Benchmark for Zr2TlN MAX phase

Density. Calculations give 9.5 g/cm³ with r2SCAN+rVV10, 9.52 g/cm³ with DFT-HSE06 and 9.4 g/cm³ with DFT-r2SCAN. Experiment gives 9.6 g/cm³ (M2AX (211 MAX phase), theoretical density from lattice parameters).

Lattice constant c. Calculations give 14.84 Å with DFT-r2SCAN. Experiment gives 14.71 Å (MAX phase).

Lattice constant a. Calculations give 3.317 Å with DFT-r2SCAN. Experiment gives 3.3 Å (MAX phase).